At the DFT-r2SCAN level, P substituting for Ti at the coincidence interface of C54 TiSi2(001) with Ti-terminated TiN(111) (1.38 nm² per solute atom, 7:19 coincidence of surface unit cells, 4.2° in-plane rotation, strain in TiN of -3.1% and -3.6%, a-axis shortest and c-axis longest) (remark: not checked against measurements; an idealized interface, with no sites tried inside the TiN; the host has moments that may be an artifact; the interface was relaxed in a higher electronic state; the conductor would break within itself first) shows a free-surface segregation energy from a substitutional site in bulk TiSi2 (negative if bound) (solute on the TiSi2 fracture surface) of -4.86 eV.

At the DFT-r2SCAN level, Al substituting for Si at the coincidence interface of C54 TiSi2(001) with Si-terminated 3C-SiC(111) (0.59 nm² per solute atom, 3:7 coincidence of surface unit cells, 10.7° in-plane rotation, strain in SiC of 1.6% and 1%, a-axis shortest and c-axis longest) (remark: not checked against measurements; an idealized interface, with no sites tried inside the SiC) shows a free-surface segregation energy from a substitutional site in bulk TiSi2 (negative if bound) (solute on the TiSi2 fracture surface) of -0.53 eV.

At the DFT-r2SCAN level, S substituting for Si at the coincidence interface of C54 TiSi2(001) with Ru(0001) (one solute atom per 0.79 nm², matched at 1:3 surface cells, rotated by 29.9°, Ru strained by 2% and 1.4%, with a the shortest axis and c the longest) (remark: not checked against measurements; an idealized interface, with no sites tried inside the Ru; the conductor would break within itself first) shows a free-surface segregation energy from a substitutional site in bulk TiSi2 (negative if bound) (solute on the TiSi2 fracture surface) of -1.62 eV.

At the r²SCAN+rVV10 level, Ti substituting for Si at the coincidence interface of C54 TiSi2(001) with two sheets of graphene (one antisite atom per 0.59 nm², matched at 1:4 surface cells, rotated by 0.1°, graphene strained by -2.8% and -3.4%, with a the shortest axis and c the longest) (remark: not checked against measurements; an idealized interface, with no sites tried inside the graphene) shows a free-surface segregation energy from a substitutional site in bulk TiSi2 (negative if bound) (antisite atom on the TiSi2 fracture surface) of -1.97 eV.